First-principles data

formula, case, functional, remark, result
reconstructed bare monoclinic HfO2(001) with O then replaced by 2 Cl at 5.7 per nm², "recoil ejection of HfCl4 from the surface, one trajectory at a recoil energy of 3.703 eV, collective outward-normal kick to HfCl4 including bridging ligands, 1 Hf-O and 2 Cl-Hf surface bonds, Hf 1.98 Å below the highest atom, 1.06 nm² cell, 0 K", r²SCAN molecular dynamics, "may be off, as the trajectory didn't conserve energy well", ΔE_pot(t = 38.04 fs) 0.90 eV; ΔE_pot(t = 83.04 fs) 1.78 eV; ΔE_pot(t = 152.04 fs) 2.45 eV; ΔE_pot(t = 233.04 fs) 2.54 eV; ΔE_pot(t = 320.03 fs) 2.67 eV; ΔE_pot(t = 407.03 fs) 2.78 eV
initially clean Cu(111) with 1.5 I atoms added per nm², "recoil ejection of CuI from the surface, 5.343 eV outward recoil normal to the surface applied to all of CuI including shared ligands, one trajectory, 9 Cu-Cu and 2 I-Cu bonds to the surface, Cu 2.22 Å below the highest atom, A = 0.66 nm², T = 0 K", r²SCAN molecular dynamics, -, ΔE_pot(t = 23.72 fs) 0.59 eV; ΔE_pot(t = 48.87 fs) 1.40 eV; ΔE_pot(t = 75.71 fs) 2.17 eV; ΔE_pot(t = 105.79 fs) 2.92 eV; ΔE_pot(t = 141.14 fs) 3.51 eV; ΔE_pot(t = 188.97 fs) 3.85 eV
single MoS2 sheet, "one impact of a neutral 25 eV Cl atom, incidence along the surface normal, impact parameters of 1.44 Å and 1.89 Å with respect to two first-layer S atoms, surface temperature 0 K, depth counted downward from the top host atom", r²SCAN molecular dynamics, "the total energy wasn't well conserved; one trajectory, not a mean", ΔE_pot(t = 0.8 fs) -0.28 eV; ΔE_pot(t = 6.1 fs) -0.43 eV; ΔE_pot(t = 11.5 fs) -0.39 eV; ΔE_pot(t = 16.9 fs) 0.96 eV; ΔE_pot(t = 22.6 fs) 6.38 eV; ΔE_pot(t = 25.5 fs) 9.84 eV
initially clean Al(110) with 1.1 O atoms added per nm², "recoil ejection of AlO from the surface, 6.105 eV outward recoil normal to the surface applied to all of AlO including shared ligands, one trajectory, 6 Al-Al and 2 O-Al bonds to the surface, Al 0.43 Å below the highest atom, A = 0.90 nm², T = 0 K", r²SCAN molecular dynamics, -, ΔE_pot(t = 103.42 fs) 2.89 eV; ΔE_pot(t = 127.47 fs) 3.15 eV; ΔE_pot(t = 186.27 fs) 3.72 eV